DFT results

alpha-GeTe in R3m by G0W0 from r²SCAN (with r²SCAN's spin-orbit coupling added) → theoretical lowest direct G₀W₀ quasiparticle gap including SOC 0.92 eV, theoretical G0W0+SOC direct–fundamental gap difference 0.29 eV